| compound | space group | theory | remark | formation enthalpy [eV atom⁻¹] |
|---|---|---|---|---|
| Pd4Te3S5 | R3, #146 | PW91 | doubtful: it includes the strain energy of another functional's geometry | -0.19 |